r2SCAN+rVV10 predicts that the reaction [C6H6N]* + Hf(MeCp)2Me2 → Me* + [C6H6N]Hf(MeCp)2Me* (Hf(MeCp)2Me2 = dimethylbis(methylcyclopentadienyl)hafnium) at a full inhibitor layer of aniline (bound by aniline → C6H6N* + ½ H2; 1.9 per nm²), less one molecule per cell, on clean (0001) surface of ruthenium (cell footprint 1.57 nm²) (remark: not checked against measurements) has a ΔE_rxn (separated reactants → adsorbed products) of -1.87 eV.
transition-state theory on rev-vdW-DF2//r2SCAN+rVV10 predicts that the reaction Ru(tmm)(CO)3 → Ru(CO)3* + tmm* (Ru(tmm)(CO)3 = tricarbonyl(trimethylenemethane)ruthenium) at a full inhibitor layer of p-toluidine (bound by toluidine → C7H8N* + ½ H2; 4.0 per nm²) on clean (111) surface of copper (10 Pa gas pressure, 1.48 nm² cell) (remark: not checked against measurements; a surface atom is drawn up, over an unknown barrier; from a constrained structure, not a true saddle; its electronic state is in doubt; the final products' energy is unknown; with estimated vibrations) has a base-10 logarithm of the per-site net rate in s⁻¹ at 150 °C, assuming no competing reactions of -41.7, a base-10 logarithm of the per-site net rate in s⁻¹ at 250 °C, assuming no competing reactions of -33.8 and a base-10 logarithm of the per-site net rate in s⁻¹ at 350 °C, assuming no competing reactions of -28.4.
r2SCAN+rVV10 gives the reaction Hf(NMe2)4 → C8H23HfN4* + H* (by C-H scission; Hf(NMe2)4 = tetrakis(dimethylamido)hafnium) at a full inhibitor layer of butanal (bound by butanal → C4H7O* + ½ H2; 5.4 per nm²) on bare Pt(111) (1.67 nm² cell) (remark: not checked against measurements; an unconfirmed saddle; the inhibitors move aside, over an unknown barrier; the reference layer relaxed to a lower form) a transition-state energy relative to the separated reactants of 0.92 eV, a ΔE‡ (from the adsorbed state) of 1.55 eV and a ΔE‡ shift of the TS level by the inhibitor (inhibited − uninhibited, best site on each) of 4.45 eV.
transition-state theory on rev-vdW-DF2//r2SCAN+rVV10 gives the reaction O-H* + Hf(NO3)4 → O-Hf(NO3)3* + HNO3 at a full inhibitor layer of (dimethylamino)trimethylsilane (bound by SiMe3(NMe2) + H* → SiC3H9* + C2H7N; 2.5 per nm²) on a-HfO2 with a surface OH coverage of 6.7 per nm² (10 Pa gas pressure, 1.19 nm² cell) (remark: not checked against measurements; from a constrained structure, not a true saddle; one patch of a glass that a learned potential made; with estimated vibrations) an Arrhenius activation energy of the surface reaction starting from the adsorbed state at 250 °C of 1.26 eV, a decadic logarithm of the rate coefficient in s⁻¹ for reaction out of the adsorbed state at 250 °C of -2.0 and a log10 of the reaction probability at 250 °C of -15.4.
transition-state theory on optB88-vdW//r2SCAN+rVV10 gives tetrakis(dimethylamido)hafnium adsorbed on a full inhibitor layer of butanethiol (bound by BuSH → C4H9S* + ½ H2; 7.0 per nm²) on clean (111) surface of rhodium (cell footprint 0.99 nm²) (remark: not checked against measurements; its electronic state is in doubt; r2SCAN+rVV10's magnetism here may be an artefact; with estimated vibrations) a log10 of the first-order rate constant for molecular desorption in s⁻¹ at 150 °C of 11.6.
transition-state theory on rev-vdW-DF2//r2SCAN+rVV10 gives the reaction O-H* + Ru(tmm)(CO)3 → O-Ru(CO)3(tmm·H)* (Ru(tmm)(CO)3 = tricarbonyl(trimethylenemethane)ruthenium) at a full inhibitor layer of acetylacetone (enol) (bound by Hacac + OH* → C5H7O2* + H2O; 2.5 per nm²), less one molecule per cell, on amorphous-like RuO2 layer on Ru(0001) with 3.8 surface OH per nm² (modelling Ru's native oxide) (10 Pa gas pressure, 1.57 nm² cell) (remark: not checked against measurements; from a constrained structure, not a true saddle; its electronic state is in doubt; one patch of a glass that a learned potential made; the product can fall back, so it assumes a further step that takes 1 s; the true top may be higher; with estimated vibrations) a base-10 logarithm of the per-site net rate in s⁻¹ at 150 °C, assuming no competing reactions of -10.2, a base-10 logarithm of the per-site net rate in s⁻¹ at 250 °C, assuming no competing reactions of -10.9 and a base-10 logarithm of the per-site net rate in s⁻¹ at 350 °C, assuming no competing reactions of -11.4.
transition-state theory on rev-vdW-DF2//r2SCAN+rVV10 gives the reaction MoCl5 → MoCl3* + Cl* + Cl* (in which further bonds part too) on hydroxylated wz-ZnO(0001) slab with a bridging OH surface density of 5.6 nm⁻² (10 Pa gas pressure, 1.08 nm² cell) (remark: this method missed its lab check on sticking probabilities; a lower path may exist; includes a rearrangement of the surface; other bonds change too; the polar slab has an unscreened field) a base-10 logarithm of the per-site net rate in s⁻¹ at 150 °C, assuming no competing reactions of 4.2, a base-10 logarithm of the per-site net rate in s⁻¹ at 250 °C, assuming no competing reactions of 4.1, a base-10 logarithm of the per-site net rate in s⁻¹ at 350 °C, assuming no competing reactions of 4.1 and a base-10 logarithm of the per-site net rate in s⁻¹ at 450 °C, assuming no competing reactions of 4.1.
transition-state theory on r2SCAN+rVV10 gives the reaction Cu(dmap)2 → Cu(dmap)* + dmap* (Cu(dmap)2 = bis(1-dimethylamino-2-propoxo)copper) on clean TiN (100) facet (10 Pa gas pressure, 1.78 nm² cell) (remark: this method missed its lab check on sticking probabilities; a higher saddle may lie on the way; a lower path may exist; a structure isn't fully relaxed) a log10 of the backward rate constant (s⁻¹) at 250 °C of 7.9.
rev-vdW-DF2//r2SCAN+rVV10 predicts that the reaction Hf(NEtMe)4 → C12H31HfN4* + H* (by C-H scission, on the surface's metal atoms; Hf(NEtMe)4 = tetrakis(ethylmethylamido)hafnium) on Mo(110)-(2×1)-O (0.5 ML, threefold hollow sites) (cell footprint 1.12 nm²) (remark: not checked against measurements; other bonds change too) has a ΔE_rxn (separated reactants → adsorbed products) of -2.33 eV.
transition-state theory on HSE06-D3(BJ)//r2SCAN+rVV10 predicts that the reaction O-H* + Ru(EtCp)2 → O-Ru(EtCp)* + EtCpH (Ru(EtCp)2 = bis(ethylcyclopentadienyl)ruthenium) at a full inhibitor layer of benzotriazole (bound by benzotriazole + OH* → C6H4N3* + H2O; 2.1 per nm²), less one molecule per cell, on a-SiO2 with a surface OH coverage of 4.1 per nm² (10 Pa gas pressure, 1.45 nm² cell) (remark: not checked against measurements; one patch of a glass that a learned potential made; the reference layer relaxed to a lower form; the slab has a lower form; with estimated vibrations) has a base-10 logarithm of the per-site net rate in s⁻¹ at 150 °C, assuming no competing reactions of -14.8, a base-10 logarithm of the per-site net rate in s⁻¹ at 250 °C, assuming no competing reactions of -11.2 and a base-10 logarithm of the per-site net rate in s⁻¹ at 350 °C, assuming no competing reactions of -8.8.
r2SCAN+rVV10 predicts that the reaction [C2H3O2]* + Hf(MeCp)2Me2 → Me* + [C2H3O2]Hf(MeCp)2Me* (Hf(MeCp)2Me2 = dimethylbis(methylcyclopentadienyl)hafnium) at a full inhibitor layer of acetic acid (bound by AcOH → C2H3O2* + ½ H2; 7.4 per nm²) on bare W(110) (1.48 nm² cell) (remark: not checked against measurements; from a constrained structure, not a true saddle) has a transition-state energy relative to the separated reactants of 6.53 eV and a ΔE‡ (from the adsorbed state) of 7.00 eV.
rev-vdW-DF2//r2SCAN+rVV10 gives the reaction O-[C6H11]* + MoO2Cl2 → O-MoOCl2(O[C6H11])* at a full inhibitor layer of 3-hexyne (bound by hexyne + H* → C6H11*; 2.7 per nm²) on amorphous WO3 with 4.1 OH per nm² (a model of tungsten's native oxide) (1.46 nm² cell) (remark: not checked against measurements; a surface atom is drawn up, over an unknown barrier; one patch of a glass that a learned potential made) a ΔE_rxn (separated reactants → adsorbed products) of 0.84 eV.